First-principles data

Crystal & System & Functional & Remark & Result \\
\hline
clean Si(001)-2×1 & band of the antisymmetric Si-Cl stretch of Cl bonded to Si (one mode per cell) at the reacting site after the step SiCl2(g) → SiCl2* (at the two atoms of one dimer (bare Si and bare Si)), 2.4 nm² cell & r²SCAN+rVV10 & the product may have lower forms & mean length of the bonds involved in the stretch 2.046 Å; bond-projected interatomic force constant in Cartesian coordinates 15.1 eV/Å² \\
α-cristobalite SiO2(101) surface with 4.9 single silanol groups per nm² & band of the O-H stretch of hydrogen-bonded OH bonded to Si (one mode per cell) at the reacting site after the step O-MoCl4* + H2O → O-MoCl3(OH)* + HCl (earlier: MoCl5 binds at O-H and loses Cl as HCl), computational cell 1.6 nm² in area & rev-vdW-DF2 & the product may have lower forms & mean length of the bonds involved in the stretch 0.982 Å \\
bare beta-Si3N4 (0001) & band of the C-H stretch of CH3 bonded to N (the highest in wavenumber of 3 such; one mode per cell) at the reacting site after the step Hf(NEtMe)4 → Hf(NEtMe)3* + NEtMe*, computational cell 1.5 nm² in area & r²SCAN+rVV10 & the product may have lower forms & mean length of the bonds involved in the stretch 1.088 Å; bond-projected interatomic force constant in Cartesian coordinates 30.9 eV/Å² \\